Ag₄In₅, (100)-oriented film, approximately 10 Å thick, with Sn on the outermost In sites by rev-vdW-DF2 → work function φ 4.29 eV
La₂AlSi(010) (space group Pmc2₁), 12.1 Å thick layer by hybrid DFT (HSE06) → work function φ 3.34 eV
SrAuP(100) (space group I4̄m2), 6.4 Å thick layer by DFT (r2SCAN) → work function φ 3.46 eV
Mg₃Y₄Ru₂(110) (space group P2/m), 10.2 Å thick layer by hybrid DFT (HSE06) → work function φ 3.12 eV
Sc₄ZrRh₅(110) (space group P4/mmm), 4.5 Å thick layer by hybrid DFT (HSE06) (remark: doubtful) → work function φ 3.79 eV
Ta₂Co₂Al(100) (space group P4/mbm), 10.2 Å thick layer by AM05 → work function φ 3.75 eV
UNiSb₂(100) (space group P4/nmm), 8.6 Å thick layer by DFT-PBEsol → work function φ 4.03 eV
TaRh₃, (111)-oriented film, approximately 11 Å thick, with Zn on the outermost Rh sites by hybrid DFT (HSE06) → work function φ 4.69 eV
PdAu₄Ag₄(001) (space group I4/mmm), 8.0 Å thick layer by HSEsol → work function φ 4.66 eV
Pt₃GeBi₅(101̄0) (space group P31m), 11.4 Å thick layer by hybrid DFT (HSE06) → work function φ 4.21 eV
Rh₅Cu(110) (space group C2/m), 13.6 Å thick layer by hybrid DFT (HSE06) → work function φ 4.46 eV
Zr₂NiZn₃(101̄0) (space group P6₃/mmc), 8.8 Å thick layer by DFT-PBEsol → work function φ 3.76 eV
Mo₄Cr(110) (space group I4/m), 9.7 Å thick layer by hybrid DFT (HSE06) → work function φ 3.95 eV
WIr(110) (space group P4/mmm), 9.7 Å thick layer by DFT (r2SCAN) → work function φ 4.78 eV
Hf₄NO(001) (space group P2₁/c), 14.0 Å thick layer by mBEEF → work function φ 3.83 eV
HfTe (space group P4/nmm), 2D sheet, 2 layers thick by HSE06+D3(BJ) → work function φ 3.35 eV